Calculated properties

r2SCAN meta-GGA predicts that BBaGaO4 in C2/c has a weighted surface energy of the Wulff shape of 0.49 J m-2, a Wulff area ratio A_{hkl}/A_total for the dominant form of 45 %, a flatness of the Wulff construction of 1.58, a degree of elongation of the equilibrium particle shape of 2.6, an equilibrium morphology sphericity of 0.75 and a 5 nm particle formation energy of -2.599 eV/atom. r2SCAN meta-GGA gives CuHfSi in Pnma a weighted surface energy of the Wulff shape of 1.99 J m-2, a Wulff area ratio A_{hkl}/A_total for the dominant form of 29 %, a flatness of the Wulff construction of 1.01, a degree of elongation of the equilibrium particle shape of 1.02, an equilibrium morphology sphericity of 0.95 and a 5 nm particle formation energy of -0.405 eV/atom. r2SCAN meta-GGA gives ilmenite BiNaO3 a weighted surface energy of the Wulff shape of 0.60 J m-2, a Wulff area ratio A_{hkl}/A_total for the dominant form of 41 %, a flatness of the Wulff construction of 2.63, a degree of elongation of the equilibrium particle shape of 1, an equilibrium morphology sphericity of 0.81 and a 5 nm particle formation energy of -1.197 eV/atom.